Simulation summary

| Crystal | Space group | System | Functional | Result |
|---|---|---|---|---|
| triclinic ordered Sn0.5Si0.25Ge0.25O2 | P1 | - | PBE+D3(BJ) | theoretical Eg 2.28 eV |
| triclinic ordered Sr0.5Ca0.5MgO4 | P-1 | - | DFT-r2SCAN | E_f -1.94 eV atom⁻¹ |
| orthorhombic Pt2GaSb(1 0 0) surface | Pmn21 | slab thickness = 5.7 Å | WC | theoretical Eg 0.00 eV |
| L10 titanium monoaluminide(1 0 1) surface | - | slab thickness = 9.2 Å | DFT-r2SCAN | D(E) averaged from about 0.2 eV below to about 0.2 eV above EF 1.115 states/eV per atom |